{"formula": "aqueous [Ba(C2O4)(H2O)8]", "case": "tricapped trigonal prismatic, singlet, ligand bound by 1 carboxyl O; ligand, in any protonation state: oxalate", "xc": "B3LYP-D4/C-PCM with no outer waters", "Ba–O(carboxyl) bond length [Å]": 2.772, "distance from Ba to the nearest coordinated water oxygen [Å]": 2.820, "maximum Ba–O(water) bond length [Å]": 2.974}
{"formula": "adsorbed ZrCl4 on the hydroxylated (001) surface of monoclinic HfO2, with 7.6 bridging OH groups per nm²", "case": "coverage 0.95 per nm², intact", "xc": "RPBE-D3//r2SCAN+rVV10", "remark": "not checked against measurements", "binding energy to the surface (negative if bound) [eV]": -1.97}
{"formula": "rock-salt Al0.75Sc0.25N with 6.25% Zr substitution and 2.08% compensating cation vacancies (both per cation site)", "case": "stress-free, one quasi-random Al32Sc12Zr3N48 cell", "xc": "r2SCAN", "remark": "not checked against measurements", "lattice constant a [Å]": 4.224}
{"formula": "gaseous SnCl(OMe)", "case": "name: chloro(methoxo)tin", "xc": "CCSD(T)//ωB97X-D3(BJ)", "remark": "not checked against measurements", "vertical IE [eV]": 10.12, "IE_ad [eV]": 9.49, "vertical electron affinity EA_v [eV]": 0.79, "electron affinity E(optimized neutral) − E(optimized anion) [eV]": 1.07, "negative-ion vertical detachment energy [eV]": 1.38}
{"formula": "V_O near the interfaces of a HfO2/SiO2 bilayer on Si(001)", "case": "0.7 Å into the amorphous SiO2 from interface 1, the upper (001) face of Si against SiO2, total charge 0, reaction: Si-Si + HF → Si-F + H-Si", "xc": "r2SCAN", "remark": "one path at one site in one model; an end point may not be fully relaxed; not checked against measurements", "energy of the transition state with respect to the neutral site plus free HF [eV]": 0.82, "EFS − E(site⁰) − E(HF, gas) [eV]": -1.98}
{"formula": "Sn adatom (single atom) on defect-free freestanding graphene", "xc": "RPBE on r2SCAN+rVV10 geometries", "remark": "the same calculation in r2SCAN+rVV10 missed its lab check", "adsorption energy at the most stable site, relative to the isolated atom (positive = bound) [eV]": -0.03, "relative energy of the permeation transition state (reference: isolated atom) [eV]": 10.38}
{"formula": "N2H4* decomposition to 2 NH2* on the acetylacetonate-covered Ru(0001) surface (1.9 ligands/nm²)", "case": "1.59 nm² cell, acac: acetylacetonate", "xc": "optB88-vdW//rev-vdW-DF2", "remark": "the same calculation in rev-vdW-DF2 missed its lab check on clean surfaces' barriers", "activation barrier relative to the adsorbed reactant [eV]": 0.59, "reverse activation energy relative to the separately adsorbed products [eV]": 1.66}
{"formula": "freestanding (001)-oriented monoclinic ZrO2 (P21/c) thin film with a thickness of 6 cation layers", "case": "with 1 HCl taken up on each face per 27 Å² cell", "xc": "HSE06 on r2SCAN+rVV10 geometries", "remark": "not checked against measurements", "γ_surf (mean of both faces, relative to the crystal and free HCl at 0 K) [J m-2]": 0.40, "ΔE vs. bulk m-phase (P21/c) and free HCl at 0 K [meV per cation]": 111.2, "adsorption energy per HCl relative to the bare film (negative if favorable) [eV]": -1.806}
{"formula": "ionizing collision of an electron with a free TeHBr molecule producing TeH + Br⁺ + 2e", "xc": "B2GP-PLYP-D3(BJ)//ωB97X-D3(BJ)", "remark": "not checked against measurements", "thermochemical threshold at 0 K [eV]": 13.66}
{"formula": "wurtzite-structure Al0.75Sc0.25N with 16.7% of its cation sites occupied by Y", "case": "(0001) film at +3% biaxial strain, one quasi-random Al28Sc12Y8N48 cell", "xc": "LDA", "remark": "not checked against measurements", "lattice constant a [Å]": 3.435, "c [Å]": 4.724}
{"formula": "SiCl2OC(CH3)(CHC(CH3)(O))* → SiClOC(CH3)(CHC(CH3)(O))* + Cl* on the Si-terminated PtSi(011) surface (b < a < c)", "xc": "r2SCAN+rVV10//rev-vdW-DF2", "remark": "not checked against measurements", "ΔrE for separately adsorbed species [eV]": -0.44}
{"formula": "bixbyite-structure In2O3(111) fluorinated to 3.4 F per nm²", "case": "ligand transfer F* + SiHCl(CH3)2 → Cl* + SiHF(CH3)2, which hands Cl to a top In atom (originally bonded to 3 O and 3 F), 1.78 nm² cell", "xc": "r2SCAN+rVV10", "zero-point correction to the activation barrier from the adsorbed state [eV]": 0.00, "zero-point correction to the apparent activation barrier, measured from the separated reactants [eV]": 0.02, "ZPVE correction to the adsorption energy before reaction [eV]": 0.03, "difference in zero-point vibrational energy between the separated products and the separated reactants [eV]": 0.01}
{"formula": "a-InGaZnO4 cooled at a rate of 270 × 10¹² K/s", "case": "In atom (bonded to 5 O at 2.06 to 2.27 Å), defect-free, quenched sample 2", "xc": "HSE06 on r2SCAN geometries", "remark": "such values missed their lab check, which had only other elements; a learned potential made the glass", "nuclear quadrupole interaction constant C_Q(¹¹⁵In) [MHz]": 442}
{"formula": "cubic gallium phosphide", "sg": "F-43m", "case": "Tl_Ga at the (111) CTB, a rotation twin, charge 0, relative to its site in the bulk", "xc": "PBEsol on rescaled r2SCAN geometries (VASP)", "remark": "not checked against measurements", "site energy E_site in hexagonal (ABA) stacking at a distance of 1.2 Å from the central plane of the fault in the anion-face direction [eV]": -0.030, "segregation energy in a cubic-stacked layer 2.0 Å from the fault centre towards the cation face [eV]": -0.001}
{"formula": "gaseous Si(SiH3)Cl", "case": "name: chloro(silyl)silicon", "xc": "ωB97M-V//ωB97X-D3(BJ)", "weight of Si-centered 3p orbitals in the relaxed anion's excess-electron orbital [%]": 84, "weight of Cl-centered 3p orbitals in the relaxed anion's excess-electron orbital [%]": 7, "weight of H-centered 1s orbitals in the relaxed anion's excess-electron orbital [%]": 6, "root-mean-square radius of the excess electron's orbital at the optimized anion geometry [Å]": 2.0}
{"formula": "SiH3SiH2 on Co/Si-terminated CoSi(100) in the presence of preadsorbed silicon (12.8 × 10¹⁴ atoms/cm²)", "case": "1.17 nm² cell", "xc": "r2SCAN+rVV10//rev-vdW-DF2", "remark": "the same calculation in rev-vdW-DF2 missed its lab check on clean surfaces; the slab's lower magnetic state isn't used", "energy of formation from SiH4(g) and H2(g) [eV]": -0.60, "ΔE_ads relative to the clean surface (positive = weaker adsorption) [eV]": 2.20}